First-principles data

the reaction SiI3* → SiI2* + I* on Co/Si-terminated CoSi2(110) | harmonic transition-state theory on RPBE//rev-vdW-DF2 (remark: an adsorbate has partly split; no saddle, as the path falls straight to the products) | lg(k<sub>rev</sub>/s⁻¹) at 300 °C, site-normalised, unit coverages 8.5
reaction AlH(CH3)2* → AlH(CH3)* + CH3* on Al-terminated RuAl(100) precovered with 3.1 (Cp) per nm², surface cell area 1.61 nm² | harmonic transition-state theory on optB88-vdW//rev-vdW-DF2 (remark: the same calculation in rev-vdW-DF2 missed its lab check on clean surfaces' barriers; no saddle, and the path may rise further) | lg(k<sub>rev</sub>/s⁻¹) at 300 °C, site-normalised, unit coverages 7.4
SiFCH3* → SiCH3* + F* on the Si/Ti-terminated C54-TiSi2(131) surface (lattice parameters a < b < c) | harmonic transition-state theory on r2SCAN+rVV10//rev-vdW-DF2 (remark: the same calculation in rev-vdW-DF2 missed its lab check on barriers; no saddle, as the path falls straight to the products; a reactant or product has no intact minimum) | lg(k<sub>rev</sub>/s⁻¹) at 300 °C, site-normalised, unit coverages 8.0
formation of SiH<sub>2</sub>CH<sub>3</sub>* and H* from SiH<sub>3</sub>CH<sub>3</sub>* on the Co/Si-terminated CoSi(100) slab with Cl preadsorbed at an areal density of 8.5 nm⁻², surface cell area 1.17 nm² | harmonic transition-state theory on r2SCAN+rVV10//rev-vdW-DF2 (remark: the same calculation in rev-vdW-DF2 missed its lab check on clean surfaces' barriers; the surface itself rearranges; the layer rearranges into a higher form than its reference, and a lower one may exist; the energy of spin polarization is rev-vdW-DF2's; the slab's lower magnetic state isn't used) | lg(k<sub>rev</sub>/s⁻¹) at 300 °C, site-normalised, unit coverages 6.4
the reaction SiH2Cl2* → SiH2Cl* + Cl* on Ni/Si-terminated NiSi(111) precovered with 1.9 (Cp) per nm², 1.54 nm² cell | harmonic transition-state theory on rev-vdW-DF2 (remark: this method missed its lab check on clean surfaces' barriers; getting through the layer probably has a higher barrier; only an estimate, as no saddle converged) | lg(k<sub>rev</sub>/s⁻¹) at 300 °C, site-normalised, unit coverages -1.1 | log10 of the reactive sticking coefficient at 300 °C, neglecting site blocking by the layer -0.7
*CH<sub>3</sub>OH + *F → *CH<sub>3</sub>O + *HF on Ir(100) | harmonic transition-state theory on rev-vdW-DF2 (remark: this method missed its lab check on barriers) | lg(k<sub>rev</sub>/s⁻¹) at 300 °C, site-normalised, unit coverages 10.6
the reaction CCO* → C2* + O* on Mo(321) precovered with 18.9 O per nm², 1.11 nm² cell | harmonic transition-state theory on rev-vdW-DF2 (remark: this method missed its lab check on clean surfaces' barriers; the surface itself rearranges; the layer rearranges into a higher form than its reference, and a lower one may exist; an adsorbed state may be short-lived; the layer has a lower arrangement that the search missed; the barrier may be too high, as the path starts above the reactants' lowest state; counts from the reactant's rearranged layer; the top may be too high, as its layer is in a higher form than the reactant's; may include a further rebuilding of the surface) | lg(k<sub>rev</sub>/s⁻¹) at 300 °C, site-normalised, unit coverages -9.2
reaction Hf(NH2)Cp2Cl2* → HfCp2Cl2* + NH2* on Hf/N-terminated HfN(100) | harmonic transition-state theory on optB88-vdW//rev-vdW-DF2 (remark: the same calculation in rev-vdW-DF2 missed its lab check on barriers) | lg(k<sub>rev</sub>/s⁻¹) at 300 °C, site-normalised, unit coverages 8.0
Ta(CH<sub>3</sub>)<sub>3</sub>(NH<sub>3</sub>)Cl<sub>2</sub>* → Ta(CH<sub>3</sub>)<sub>3</sub>(NH<sub>2</sub>)Cl<sub>2</sub>* + H* on the N-terminated ε-TaN(10-11) surface | harmonic transition-state theory on RPBE//rev-vdW-DF2 (remark: a bond is so stretched that an adsorbate may be little more than its pieces; a pose with a barely broken bond is lower; the barrier may be far too high, as the path may not begin at the reactant's lowest pose; only an estimate, as no saddle converged; further bonds break past the saddle) | lg(k<sub>rev</sub>/s⁻¹) at 300 °C, site-normalised, unit coverages -3.2
reaction Si3H8* → SiH3SiH2* + SiH3* on Ni-terminated δ-Ni2Si(100) (axes b < a < c) precovered with 2.9 CH2CHCH2 per nm², surface cell area 1.05 nm² | harmonic transition-state theory on r2SCAN+rVV10//rev-vdW-DF2 (remark: the same calculation in rev-vdW-DF2 missed its lab check on clean surfaces' barriers; the layer rearranges into a higher form than its reference, and a lower one may exist; an adsorbate has partly split) | lg(k<sub>rev</sub>/s⁻¹) at 300 °C, site-normalised, unit coverages -0.7
conversion of one adsorbed H<sub>2</sub>O<sub>2</sub> to 2 adsorbed OH species on the rhodium (111) surface precovered by CH<sub>2</sub>CHCH<sub>2</sub> at an areal density of 3.0 per nm², surface cell area 1.01 nm² | harmonic transition-state theory on RPBE//rev-vdW-DF2 | lg(k<sub>rev</sub>/s⁻¹) at 300 °C, site-normalised, unit coverages -5.7
the reaction SiH3Cl* → SiH3* + Cl* on Ru/Si-terminated CsCl-type RuSi(110) precovered with 12.3 F per nm², 0.97 nm² cell | harmonic transition-state theory on optB88-vdW//rev-vdW-DF2 (remark: the same calculation in rev-vdW-DF2 missed its lab check on clean surfaces' barriers; the surface itself rearranges; the layer rearranges into a lower form than its reference; the layer has a lower arrangement that the search missed; the barrier may be far too high, as the path may not begin at the reactant's lowest pose; counts from the reactant's rearranged layer; the top may be too high, as its layer is in a higher form than the reactant's; may include a further rebuilding of the surface; only an estimate, as no saddle converged) | lg(k<sub>rev</sub>/s⁻¹) at 300 °C, site-normalised, unit coverages 4.5
SiH<sub>2</sub>I<sub>2</sub>* → SiHI<sub>2</sub>* + H* on I-precovered, Si-terminated tetragonal MoSi<sub>2</sub>(112) (5.6 I/nm²), surface cell area 1.24 nm² | harmonic transition-state theory on rev-vdW-DF2 (remark: this method missed its lab check on clean surfaces' barriers; the surface itself rearranges; the layer rearranges into a higher form than its reference, and a lower one may exist; the barrier may be far too high, as the path may not begin at the reactant's lowest pose; the search may have missed a lower arrangement of the layer) | lg(k<sub>rev</sub>/s⁻¹) at 300 °C, site-normalised, unit coverages 2.6
the reaction Al(CH3CH(CH2)CH3)* + H* → Al* + CH3CH(CH3)CH3* on Al/Cu-terminated η2-CuAl(001) (axes b < c < a) | harmonic transition-state theory on RPBE//rev-vdW-DF2 | lg(k<sub>rev</sub>/s⁻¹) at 300 °C, site-normalised, unit coverages -0.5
the reaction Mo(NH)(PF3)* → MoN(PF3)* + H* on Mo/N-terminated β-Mo2N(001) | harmonic transition-state theory on r2SCAN+rVV10//rev-vdW-DF2 (remark: the same calculation in rev-vdW-DF2 missed its lab check on barriers; a ligand is bound by another atom than usual) | lg(k<sub>rev</sub>/s⁻¹) at 300 °C, site-normalised, unit coverages 3.3
reaction Al(C2H5)3Cl* + TiCpCl2* → Ti(C2H5)CpCl2* + Al(C2H5)2Cl* on Al-terminated Al3Ti(110) | harmonic transition-state theory on rev-vdW-DF2 (remark: this method missed its lab check on barriers; a bond is so stretched that an adsorbate may be little more than its pieces; only an estimate, as no saddle converged) | lg(k<sub>rev</sub>/s⁻¹) at 300 °C, site-normalised, unit coverages -0.1